Calculated properties

Crystal & Space group & Functional & Result \\
\hline
LiFeCr4O8 & F-43m & DFT-HSE06 & calculated minimum direct band gap 2.90 eV \\
K2PuBr2Cl4 & C2/m & r2SCAN+rVV10 shifted to the HSE06 gap & calculated absorption onset relative to the band gap 0.04 eV; direct-transition absorption onset at α = 10 × 10⁴ cm⁻¹ 3.79 eV; direct optical absorption coefficient α at λ = 589 nm 0.00 per μm; theoretical maximum power conversion efficiency of a 0.5 μm thick solar cell from direct absorption 7.5 % \\
YSc5Mg4 & P4/mmm & DFT-r2SCAN & Sc–Mg nearest-neighbor distance 3.11 angstrom; Y–Sc nearest-neighbor distance 3.43 angstrom \\
Cu3Zn3(AsO4)4 & P2_1/c & r2SCAN+U & μ_0M 0.037 T \\
MgSn2Sb2 & Cmc2_1 & r2SCAN+rVV10 & ε_2^inter(3 eV) 19; ε_2^inter(5 eV) 4.4 \\
Zr6CN & P-31c & DFT-r2SCAN & ratio of absorption cross-section to particle volume for a small sphere suspended in water at wavelengths of 400 to 700 nm 17 μm²/μm³; ratio of absorption cross-section to particle volume for a small sphere suspended in water at wavelengths of 700 to 1350 nm 5.7 μm²/μm³ \\
La4SiAsSe2 & P2/m & r2SCAN+rVV10 & atomic volume 29.2 Å3/atom \\
Tl2PbCu(NO2)6 & Fmmm & r2SCAN+U & thallium 6s occupation number per atom 1.9; Tl 6s-band center vs. VBM (occupied states) -4.07 eV; thallium 6p occupation number per atom 0.4; Tl 6p-band center vs. VBM (occupied states) -5.79 eV; lead 6s occupation number per atom 2.0; Pb 6s-band center vs. VBM (occupied states) -6.14 eV \\
SrSnOTe & Pnma & DFT-HSE06 & calculated minimum direct band gap 1.63 eV; calculated E_g (with SOC) 1.49 eV; calculated lowest direct bandgap including spin-orbit interaction 1.56 eV \\
Fr4PuO5 & I4 & r2SCAN+U & total magnetic moment per atom 0.00 μB/atom \\
LaMo2B6 & Immm & DFT-r2SCAN & ε_1 at 633 nm -4.0; imaginary permittivity ε″ at 633 nm 16 \\
Cs2K3TlBr6 & C2/m & r2SCAN+rVV10 & effective hole mass 18° away from the [10−1] direction 2.5 m_0; effective hole mass 23° away from the [101] direction 4.4 m_0; hole eff. mass (b direction) 6.7 m_0 \\